Q: What does r²SCAN give for Zr$_5$NbN$_5$H$_2$ (#156)?
A: The average volume per atom is 11.2 Å3/atom.

Task: estimate the r²SCAN result for HfMo (Pm-3m).
Answer: average volume per atom 18.1 Å3/atom

Task: estimate the r²SCAN result for Li3Rh2Ge (P-3m1).
Answer: average volume per atom 13.2 Å3/atom

Task: estimate the r²SCAN result for PtGeS (#29).
Answer: average volume per atom 17.1 Å3/atom

Q: What does HSE give for Na$_6$Mg$_3$As$_4$S$_{12}$ (#219) (no spin)?
A: The average volume per atom is 30.6 Å3/atom.

Q: What does r²SCAN give for TiSi$_2$O$_6$ (#5)?
A: The average volume per atom is 14.3 Å3/atom.

Q: What does r²SCAN give for DyBO3 (C2/c)?
A: The average volume per atom is 10.8 Å3/atom.

Task: estimate the r²SCAN result for LiRhBi intermetallic (#194).
Answer: average volume per atom 18.1 Å3/atom

Q: What does r²SCAN give for ordered Mg$_{0.5}$Hg$_{0.5}$S (#115)?
A: The average volume per atom is 24.2 Å3/atom.

Q: What does r2SCANh give for tantalum niobium oxide (TaNbO$_5$) (#9)?
A: The average volume per atom is 11.9 Å3/atom.

Q: What does GGA-PBEsol give for AcPdGe3 (I4mm)?
A: The average volume per atom is 20.6 Å3/atom.

Task: estimate the r2SCAN+rVV10 result for lithium metavanadate (#148).
Answer: average volume per atom 9.5 Å3/atom

Task: estimate the r²SCAN result for K2MgGa3F12 (Pn-3m).
Answer: average volume per atom 13.6 Å3/atom

Q: What does HSE give for MgBe2Al2N4 (P-3m1)?
A: The average volume per atom is 8.8 Å3/atom.

Task: estimate the r²SCAN result for tantalum iron phosphide (Ta$_4$FeP) (#124).
Answer: average volume per atom 15.6 Å3/atom

Task: estimate the r²SCAN result for Na$_3$Li$_2$BaNbNiAs$_4$ (#1).
Answer: average volume per atom 21.9 Å3/atom